When orthorhombic yttrium scandium indium nitride (YSc2InN4) (Pmm2) (-1% biaxial strain in the (010) plane) is calculated with HSE06, the calculated band gap is 1.84 eV.
When tetragonal yttrium indium nitride (YIn4N5) (I-4m2) is calculated with HSE06, the calculated band gap is 0.95 eV.
When scheelite-type BaWO4 (I41/a) (at 6 GPa) is calculated with optPBE-vdW, the calculated band gap is 4.58 eV.
When γ-CuBr (F-43m) is calculated with HSEsol, the calculated band gap is 2.05 eV. As measured, it has a band gap of 2.94 eV (298 K).
We ran HSE06 on orthorhombic ordered PtSe0.5S0.5 (Fmmm) (-2.25% uniaxial strain along [100], other dimensions held) (remark: doubtful: two programs disagree under PBEsol) and found that its calculated band gap is 1.36 eV.
We ran PBEsol on tetragonal Y-Hf-Zn compound Y3HfZn4 (P4/mmm) (on the lattice of Sc3HfZn4) and found that its calculated band gap is 0.00 eV.
We ran HSE03 on SC16 AlAs and found that its calculated band gap is 0.86 eV. When AlAs (F-43m) is measured, the band gap is 2.16 eV (298 K).
We ran TM on rhombohedral BSiSbN4 (R3) and found that its calculated band gap is 2.53 eV.